Task: estimate the G0W0 from HSE06 with spin-orbit coupling result for trigonal NaSrCd₂GeBi (P3m1).
Answer: E_inv (G0W0, negative for inverted bands) -0.32 eV, class margin from G₀W₀ quasiparticle energies 0.32 eV and lasting inversion energy E_inv at the G_0W_0 level 0.00 eV

Q: What does G0W0 from HSE06 with spin-orbit coupling give for hexagonal TlBiSe₂ (P6₃/mmc)?
A: The E_inv (G0W0, negative for inverted bands) is 0.28 eV and the class margin from G₀W₀ quasiparticle energies is 0.28 eV.